Formula & Symmetry & Case & Theory & Remark & Result \\
\hline
Al$_4$TaTi$_3$ & C2/m & Zn at the Al position ($\mathrm{Zn_{Al}}$) (site 1 of 2), site fraction 1/16 & r2SCAN+SOC & - & substitution energy E$_{sub}$ 0.50 eV \\
ScFe2SnO6 & R3 & Sb substituting for Sn, 1 in 4 & r2SCAN & - & lattice constant a 5.274 Å; length of lattice vector c 13.97 Å; mean distance between the dopant and its 6 nearest neighbours 2.224 Å; atomic volume change ΔΩ/Ω$_0$ 0.648 % \\
Al$_7$Au$_3$Ca & R-3c & neutral Al vacancy ($\mathrm{V_{Al}}$) (9-fold site), simulation box of 44 atoms & PBEsol & - & density of states within about 0.4 eV of the Fermi energy 0.381 states/eV per atom \\
Te$_2$V$_3$ & I4/mmm & 2D form, 1-layer-thick film & r2SCAN+rVV10 & doubtful: it includes the strain energy of another functional's geometry & formation energy per atom -0.18 eV/atom \\
In5N4P & R3m & (11-20) surface, 5.4 Å film & r2SCAN+D4+SOC & - & CBM depth below vacuum 4.52 eV \\
Ag4Al3 & R3 & neutral Ag vacancy (site 1 of 2), 28-atom cell, Ag-rich & r2SCAN & - & E$_f$ 0.56 eV \\
Ga3AlPAs3 & P3m1 & (11-20) surface, 9.9 Å film & LDA & - & ionisation energy 5.47 eV \\
C$_2$Cu$_2$N$_2$SSe & Cm & - & HSE06 & - & nearest-neighbor distance averaged over S atoms 1.659 Å; nearest-neighbor distance averaged over Se atoms 1.815 Å \\
In2SeS & Pmn21 & - & PBEsol & doubtful: it relaxed to a cell whose proportions differ from the given one's by over 8%; without LO-TO splitting & highest phonon wavenumber at q = 0 (without LO–TO splitting) 292 1/cm \\
BeCdHgTe3 & Cm & (010) surface, 10.9 Å film & r2SCAN-L & doubtful: it includes the strain energy of another functional's geometry & surface energy σ 0.19 J/m^2 \\
Al$_3$Ga$_3$Y$_2$ & R-3m & neutral Y antisite on the Al site ($\mathrm{Y_{Al}}$), simulation box of 32 atoms & HISS & - & density of states within about 0.4 eV of the Fermi energy 0.297 states/eV per atom \\
PdPtGe & P63mc & (10-10) surface, 14.2 Å film & mBEEF & - & workfunction 4.92 eV \\
CHf$_4$N$_3$ & P-3m1 & (10-10) surface, 13.6 Å thin film & r2SCAN+SOC & - & workfunction 3.58 eV \\
CInNZr$_3$ & P-3m1 & neutral Zr antisite on the In site ($\mathrm{Zr_{In}}$), 36-atom host supercell, chemical potentials taken from the elemental phases & HSE06 & doubtful: it includes the strain energy of another functional's geometry & E$_f$ 1.40 eV \\
In5N2PAs2 & R3m & (11-20) surface, 3.9 Å film & PBEsol & - & CBM depth below vacuum 3.91 eV \\
In3Ga2As3Sb2 & Imm2 & (100) surface, 4.3 Å film & r2SCAN & - & average nearest-neighbor distance 2.549 Å; slab thickness between the outermost nuclei 3.493 Å; shortest nearest-neighbor distance 2.390 Å \\
Mg4IrRhGe2 & P-6m2 & (11-20) surface, 6.4 Å film & HSE06 & doubtful: it includes the strain energy of another functional's geometry & surface energy σ 1.29 J/m^2 \\
double perovskite Sr2AlTaO6 & Fm-3m & Bi substituting for Sr, 1 in 8 & HSE06 & - & calculated largest energy gap near the Fermi level 3.372 eV; calculated ε(lowest unoccupied) − ε(highest occupied) 1.450 eV; total spin magnetic moment of the cell 1 Bohr magnetons; maximum atom-resolved spin moment 0.323 Bohr magnetons \\
Be2Y2SiO7 & P-421m & (100) surface, 3.6 Å film & PBEsol & - & surface energy σ 1.37 J/m^2 \\
Al$_2$Ni$_2$PtRu & P4mm & - & HSE06 & - & density of states within about 0.4 eV of the Fermi energy 0.572 states/eV per atom \\
F$_2$NiPd & R-3m & (11-20) surface, 4.3 Å thin film & PBEsol & doubtful & density of states within about 0.2 eV of the Fermi energy 0.884 states/eV per atom; spin polarisation near the Fermi level -83.18 % \\
O$_4$TiV & P2$_1$/m & (001) surface, 17.9 Å thin film & HSE06 & - & maximum atom-resolved spin moment 0.796 Bohr magnetons \\
BGaMn & Cmmm & (110) surface, 8.3 Å thin film & HSE06 & doubtful: it includes the strain energy of another functional's geometry & surface energy σ 0.56 J/m^2 \\
Ca4BiTe2I & I4/mmm & (100) surface, 9.5 Å film & HSE06 & - & ionisation energy 4.22 eV \\